DFT results

## monoclinic HfO2 in P21/c, Nb on Hf's site next to Sc on Hf's site, charge -1, spin 1/2, about C1 symmetry, nucleus: Nb with 7 O at 1.96 to 2.28 Å, part of the defect and with the most spin
r2SCAN on HSE06 geometries results
net spin on the atom (in its Voronoi cell): 0.752 electrons

## HfZrO4 in Pc, F on O's site next to Sc on Hf's site, polar orthorhombic phase, Hf and Zr in alternate (001) planes, charge -1, spin 1/2, on the O site with 2 Hf and 1 Zr at a mean 2.11 Å, about C1 symmetry, nucleus: Zr with 7 O at 2.02 to 2.30 Å, 3.52 Å from the atom with the most spin
hybrid DFT (HSE06) results
net spin on the atom (in its Voronoi cell): 0.006 electrons
net s spin on the atom (in its PAW sphere): 0.002 electrons
net d spin on the atom (in its PAW sphere): 0.005 electrons